Y2GaTe in R-3m, (10-11) surface by r2SCAN → WF 3.45 eV
magnesium iron germanide MgFeGe in P4/nmm, No. 129, (001) surface plane by r²SCAN+rVV10 → WF 3.88 eV